Calculated properties

As dangling bond (backed by two Ga and one As) with added OH near the interface of Al2O3 on As-terminated GaAs(001), interface 2: GaAs(001)/Al₂O₃, lower GaAs face, As termination, 1.2 Å into GaAs by TASK (remark: one site in one model; a metastable level in HSE06; a lower structure may be missing; the passivant also bonds to other atoms; a nearby site is lower; a lower state of another sort isn't counted; the same calculation in HSE06 missed its lab check) => transition level above valence band of GaAs (0/-1) 1.25 eV
clean monoclinic HfO₂(1̄11) surface, surface O atom (bonded to Hf, and to Hf of the adsorbate; 0.6 Å above the adsorbate-free surface's top heavy atom) beside the adsorbed product of the step Hf(NMe2)3* → Hf(NMe2)2* + NMe2* (earlier: Hf(NMe2)4 dissociates at its bond to NMe2), at a coverage of 0.76/nm² by r2SCAN on r2SCAN+rVV10 geometries (remark: the product may have lower forms) => Bader charge of O (ground state) -1.24 e, Bader charge of O (with the core hole, counting its charge) -0.75 e
WSi2 (space group I4/mmm), Cl migration by the interstitial mechanism, at the highest saddle for diffusion within the (001) plane, Cl next to 2 Si and 3 W, host Si displaced off the lattice sites by r2SCAN meta-GGA => vibrational energy ħω of Cl in the fixed host (lower of two modes across the path) 42 meV, vibrational energy ħω of Cl in the fixed host (higher of two modes across the path) 69 meV
a bilayer of α-In2Se3-type Al2Te3 (fourfold side down) on α-In2Se3-type Al2Te3 (fourfold side up) in AcBbA BcCaB stacking, sites lettered from the bottom, anions in capitals by rev-vdW-DF2 (remark: not checked against measurements) => calculated band gap 0.75 eV
entrance-channel complex of the gas-phase In(C₂H₅)₂(CH₃) + Zn(C₂H₅)₂ → In(C₂H₅)₃ + Zn(C₂H₅)(CH₃) exchange reaction, S = 0 by ωB97X-D3(BJ) => In-C distance (bond that the reaction breaks) 2.17 Å, In-C Mayer bond order (bond that the reaction breaks) 1.01, Zn-C distance (bond that the reaction breaks) 1.99 Å, Zn-C Mayer bond order (bond that the reaction breaks) 0.92, In-C distance (bond that the reaction forms) 2.80 Å, In-C Mayer bond order (bond that the reaction forms) 0.08
normal Si–Si bond plus 2 extra F atoms near the interface of SiO₂ with Si₀.₇₅Ge₀.₂₅(001) pseudomorphically strained to Si, in the Si₀.₇₅Ge₀.₂₅, 1.5 Å away from interface 1 by r2SCAN meta-GGA (remark: one site in one model; one charge is only metastable; includes a wider rearrangement of the stack; its depth differs with its charge; the same calculation in HSE06 missed its lab check) => transition level above valence band of Si0.75Ge0.25 (+2/0) -0.52 eV, transition level above valence band of Si0.75Ge0.25 (+1/0) -0.82 eV
α-quartz silica, complex formed by zirconium replacing silicon and aluminum replacing silicon, energetically preferred configuration in each charge state by DD-r2SCAN (remark: the supercell may bias an open shell's anisotropy; not checked against measurements) => lowest principal value of the elastic dipole (positive if it expands the crystal) (charge 0) 0.7 eV, middle principal value of the elastic dipole (positive if it expands the crystal) (charge 0) 4.5 eV, highest principal value of the elastic dipole (positive if it expands the crystal) (charge 0) 12.1 eV
gaseous Fe(C5H4I)(C5H5) (C5H4I has SMILES Ic1cc[cH-]c1), from the crystal with space group Pc, 4 formula units per primitive cell by rev-vdW-DF2 => dipole moment 1.92 D, lowest harmonic wavenumber 34 cm-1, mean Fe-C bond length 2.031 Å
W-substituted R3m InGaZnO₄ (Ga-site fraction 6.25%, dopant density 7.7×10²⁰ cm⁻³), Ga and Zn in separate layers, periodic neutral dopants, undoped r2SCAN lattice, site symmetry 3m, no SOC by r2SCAN meta-GGA (remark: not checked against measurements; another form is close in energy, and other methods may prefer it) => mean energy of the lowest majority-spin W d level in the conduction band (above the valence band edge) 2.39 eV, bottom of the lowest majority-spin W d level in the conduction band (above the valence band edge) 2.38 eV, top of the lowest majority-spin W d level in the conduction band (above the valence band edge) 2.40 eV, filling of the lowest majority-spin W d level in the conduction band 100 %, share on W of the lowest majority-spin W d level in the conduction band 71 %
orthorhombic (Pca2_1) Hf₀.₅Zr₀.₅O₂(001) ferroelectric capacitor with Mo(110) electrodes at zero bias, 8 cation planes thick, ordered alloy, bcc Mo strained to the oxide's in-plane lattice, abrupt single-domain model, P relative to fluorite (cubic), polarization up, one extra O atom between cation planes 2 and 3 from the bottom, 79 Å² per O, neutral, plane index counted from the interface the polarization points away from by r2SCAN+rVV10 (remark: not checked against measurements) => mean cation Bader charge in cation plane 1 2.45 e, mean cation Bader charge in cation plane 2 2.66 e, mean cation Bader charge in cation plane 3 2.67 e, mean cation Bader charge in cation plane 4 2.67 e, mean cation Bader charge in cation plane 5 2.67 e, mean cation Bader charge in cation plane 6 2.67 e
heterostructure of SiO₂ on 4H-SiC with (11̄00) substrate orientation, O atom (bonded to 1 C at 1.46 Å and 1 Si at 1.66 Å with an angle of 108°; 6.2 Å from the defect's centre; 1.0 Å into the amorphous SiO2 from the interface) at interstitial H (charge +1; 1.3 Å into the amorphous SiO2 from the interface) in a stack by r2SCAN ΔSCF on HSE06 geometries (remark: atoms' shifts narrowly missed their lab check; one small model of the interface) => core-level O 1s binding-energy shift (relative to the same atom without the defect) 0.30 eV
amorphous In-Zn-O with In:Zn = 1:5, O atom (of a hydroxyl; neighbours Zn at 2.01 Å (which has 4 O), Zn at 2.09 Å (4 O), In at 2.24 Å (5 O); H at 0.988 Å; 0.99 Å from the defect) at two interstitial H from a split H2 (charge 0; as one H on metal and a hydroxyl; the metals nearest to either H are Zn at 1.6 Å, Zn at 2.4 Å, Zn at 2.5 Å, In at 2.6 Å and In at 2.7 Å) by LAK on r2SCAN geometries (remark: such values missed their lab check; a learned potential made the glass; includes a lasting rearrangement of the glass) => quadrupole coupling C_Q of ¹⁷O -4.60 MHz, field-gradient asymmetry η 0.58
Sn in place of Ga near the interface of amorphous SiO₂ atop amorphous InGaZnO₄ in model 2, site in the amorphous InGaZnO₄ film, 2.5 Å off interface 1, CN = 4 (O) by HSE06 hybrid DFT (remark: one site in one model) => net spin moment (charge state +1) 0.00 μB, length of the Sn atom's shortest bond, to O (charge state +1) 1.915 Å, intrinsic atomic orbital (IAO) charge of the Sn atom (charge state +1) 1.75 e
bixbyite yttrium oxide, complex formed by interstitial oxygen and germanium replacing yttrium, charge 0, spin 1/2, on the Y site with 6 O at a mean 2.28 Å, about C1 symmetry, nucleus: O with 3 Y at 2.17 to 2.44 Å and 1 O at 2.19 Å, part of the defect and with the most spin by HSE06 hybrid DFT (remark: this charge is never the stable one) => principal ¹⁷O hyperfine value (smallest in size) 72.0 MHz, principal ¹⁷O hyperfine value (middle in size) 74.8 MHz, principal ¹⁷O hyperfine value (largest in size) -288 MHz, core-polarization part of the isotropic ¹⁷O hyperfine coupling 104 MHz
gaseous AlH2Et, name: ethyldihydridoaluminium by G0W0@ωB97X-D3(BJ)//ωB97X-D3(BJ) => binding energy of occupied level 1 (counted from the highest, with levels of like energy grouped) 10.2 eV
H-terminated GaN(0001) apart from the reaction site, reaction N2H4(g) + Cl* → N2H3* + HCl(g) (exchange with a surface group; the molecule's H atom bonds to the surface group's Cl atom, and the rest of the molecule stays on the surface) at a surface Ga atom, θ_H = 0.75 ML, neighbouring Ga site occupied by H, cell area 1.05 nm² by r2SCAN+rVV10 => zero-point correction to the adsorption energy before reaction 0.12 eV, zero-point correction to the reaction energy (from the separated reactants to the separated products) -0.08 eV